Calculated properties

1. La5Pt2As [I4/mcm]: r2SCAN orbital-resolved DOS at EF for La 5d (eV⁻¹ per La atom) 0.78, orbital-resolved DOS at EF for La 4f (eV⁻¹ per La atom) 0.097, orbital-resolved DOS at EF for Pt 5d (eV⁻¹ per Pt atom) 0.13, orbital-resolved DOS at EF for As 4s (eV⁻¹ per As atom) 0.023, orbital-resolved DOS at EF for As 4p (eV⁻¹ per As atom) 0.12
2. K2IBr [Pmmn]: r2SCAN+rVV10 calculated Eg^dir 4.47 eV, calculated Eg (with SOC) 4.22 eV
3. Tl3PmDy2S6 [C2/m]: r2SCAN+rVV10 electron effective mass along the a axis 0.74 m0, electron effective mass along b 0.80 m0, effective mass of electrons along the ab-plane normal 2.2 m0
4. ZnBeSe2 [P-4m2]: r2SCAN single-crystal elastic constant C11 132 GPa, single-crystal elastic constant C12 27.6 GPa, single-crystal elastic constant C13 54.0 GPa, single-crystal elastic constant C33 112 GPa, single-crystal elastic constant C44 51.9 GPa, single-crystal elastic constant C66 27.3 GPa
5. SrPdRhO6 [P312]: r2SCAN shifted to the HSE06 gap long-wavelength refractive index 3.07, optical dielectric constant 9.40, RI at 589 nm 1.38, zero-frequency electronic birefringence Δn(0) 0.536, birefringence value (Δn) at λ = 589 nm 0.630, photon energy hν at the 1 per micron onset of direct absorption 1.28 eV
6. C8H12N2O4S2Zn [P2_1]: r2SCAN+rVV10 mean N Bader volume 10.5 Å³, mean H Bader volume 5.3 Å³, mean Zn Bader volume 10.2 Å³, mean C Bader volume 7.1 Å³, mean O Bader volume 16.4 Å³, mean S Bader volume 27.6 Å³
7. CeV2Al20 [Fd-3m]: r2SCAN number of 3p electrons per aluminum atom in filled states 2.1, occupied Al 3p band centre relative to EF -4.29 eV
8. SrAuSbTe3 [P21/m]: r2SCAN+rVV10 average net Bader charge per Sr atom 1.47 e, average net Bader charge per Au atom -0.33 e, average net Bader charge per Sb atom 0.73 e, average net Bader charge per Te atom -0.62 e
9. Ba6Zn5 [Immm]: r2SCAN ρλ along the worst axis 33.5 ×10⁻¹⁶ Ω m², degree of transport spin polarisation 13 %
10. LiPu2Cl8 [C2/m]: r2SCAN+rVV10 density of states at the Fermi energy including spin-orbit interaction 0.60 per eV per atom
11. LiTl2MnF6 [I4/mmm]: r2SCAN+U shifted to the HSE06 gap refractive index for 589 nm light polarised normal to the c axis 1.85, refractive index along the c axis at 589 nm 1.77
12. Y3Al2 [P4/mbm]: r2SCAN interband ε2 at 0.5 eV 70, interband ε2 at 0.75 eV 47, interband ε2 at 1 eV 39, interband ε2 at 1.25 eV 32, interband ε2 at 1.5 eV 18, interband ε2 at 2 eV 8.7
13. Rb3CuHg2Cl8 [P-3m1]: r2SCAN+rVV10 mean atomic volume 29.1 Å^3/atom
14. UAmO4 [R-3m]: r2SCAN+U U magnetic moment 0.99 Bohr magnetons, Am magnetic moment 5.43 Bohr magnetons
15. La2Ir2Zn [C2/c]: r2SCAN density of states at the Fermi energy including spin-orbit interaction 0.36 per eV per atom, cohesive energy Ec including the spin-orbit interaction 5.11 eV atom⁻¹
16. C6H18MnN4Se3Sn [P-1]: r2SCAN+rVV10 hole mass parallel to the c-axis 5.0 m0